Computed values

With r²SCAN, we obtain for CaBi2Ta2O9 (space group Cmc21) a bulk modulus of 83 GPa. Calculations on KCdAsO4 (space group R-3, #148) with r²SCAN yield a bulk modulus of 59 GPa. Calculations on Zr5In4Al (space group P4/mmm) with r²SCAN yield a bulk modulus of 102 GPa. With r²SCAN, we obtain for YAu4Si2 (space group Cmmm, #65) a bulk modulus of 124 GPa. With r²SCAN, we obtain for TiTaZn2 (space group P4/mmm, #123) a bulk modulus of 142 GPa. Calculations on Sc4AuAl3 (space group P4/mmm, #123) with r²SCAN yield a bulk modulus of 88 GPa. With r²SCAN, we obtain for Ba3Ca2Mg7 (space group R-3m, #166) a bulk modulus of 22 GPa. Calculations on SrMg4ZnIn2 (space group R-3m, #166) with r²SCAN yield a bulk modulus of 35 GPa. With r²SCAN, we obtain for BaMg2Rh (space group Cmcm, #63) a bulk modulus of 35 GPa. Calculations on TaMo2B4 (space group Immm, #71) with r²SCAN yield a bulk modulus of 322 GPa. With r²SCAN, we obtain for Y2NiN2 (space group I4/mmm, #139) a bulk modulus of 153 GPa. Calculations on strontium dialuminate (space group Pmn21, #31) with r²SCAN yield a bulk modulus of 44 GPa. With r²SCAN+rVV10, we obtain for RbCrP2Se3S4 (space group C2, #5) a bulk modulus of 23 GPa. Calculations on triclinic nickel(II) metavanadate with r²SCAN+U yield a bulk modulus of 108 GPa. Calculations on CoPtIrO6 (space group P-31c, #163) with r²SCAN+U yield a bulk modulus of 145 GPa. With r²SCAN, we obtain for Y2Ru2Zn2C (space group C2/m, #12) a bulk modulus of 116 GPa. With r²SCAN, we obtain for monoclinic sodium metathioantimonite a bulk modulus of 26 GPa. Calculations on Cs3BP2 (space group C2/c, #15) with r²SCAN+rVV10 yield a bulk modulus of 18 GPa. Calculations on K4ZnAs2 (space group R-3m, #166) with r²SCAN+rVV10 yield a bulk modulus of 18 GPa. Calculations on Zr3NbC4 (space group Cmmm, #65) with r²SCAN yield a bulk modulus of 251 GPa. With r²SCAN, we obtain for KCdAu3(CN)6 (space group P312, #149) a bulk modulus of 28 GPa. Calculations on Rb2Zn3S4 (space group Ibam, #72) with r²SCAN yield a bulk modulus of 33 GPa. With r²SCAN, we obtain for Hf4PdZn (space group Cmmm, #65) a bulk modulus of 130 GPa. Calculations on KHCl2 (space group I4/mcm) with r²SCAN+rVV10 yield a bulk modulus of 19 GPa.